Simulation summary

## Mg5ZnGa2 (P63/mmc), Au substituting for Mg (4-fold site), 1 in 30
HSE06 results
density of states within about 0.4 eV of the Fermi level: 0.245 states/eV per atom

## CuS2 (R-3m), neutral vacancy on the Cu sublattice, supercell size: 24 atoms
r2SCAN+D3(BJ) results
density of states within about 0.4 eV of the Fermi level: 0.400 states/eV per atom

## Ba4Mg2RhCu (P-6m2), neutral vacancy on the Cu sublattice, supercell size: 32 atoms
HSE06 results
density of states within about 0.4 eV of the Fermi level: 0.726 states/eV per atom

## RhPt2Cu4Ni (I4/mmm)
r2SCAN results
density of states within about 0.4 eV of the Fermi level: 1.316 states/eV per atom
energy of mixing from RhPt2Cu5 and RhPt2Ni5 in the I4/mmm structure: 56.39 meV/atom

## Nb3Au2 (I4/mmm), Mo substituting for Nb (next to 2 Au and 12 Nb), 1 in 15
MS2 results
density of states within about 0.4 eV of the Fermi level: 0.622 states/eV per atom

## WTi3O8 (C2), N atom occupying an O lattice site (site 3 of 3), site fraction 1/24
r2SCAN+D3(BJ)-ATM results
density of states within about 0.4 eV of the Fermi level: 0.397 states/eV per atom
spin polarisation near the Fermi level: 51.81 %
net spin moment of the cell: 3.738 μB
largest spin moment on one atom: 0.340 μB

## InGa3NAs3 (Pm)
PBEsol results
density of states within about 0.4 eV of the Fermi level: 0.071 states/eV per atom

## PdNi2Sn (P4/mmm)
HSE06 results
remark: doubtful: the average over energy may be far from the value at the Fermi level itself, and can even change the other way
density of states within about 0.4 eV of the Fermi level: 0.452 states/eV per atom